Computed values

formula & case & functional & distance between the central Ge and the leaving N [angstrom] & new-bond length d(Ge–O) [angstrom] & new bond–leaving group bond angle [deg] \\
\hline
third intermediate in the aqueous cleavage of the Ge-N bond of GeF3-NHGe(OH)3 (a cluster model of the oxidised surface of a nitride of Ge) by H2O2 (keeping its O-O bond) & 3 further explicit waters, etchant at 1 mol/L, associative path; at this point: adduct & B3LYP-D4/C-PCM & 1.938 & 1.782 & 123 \\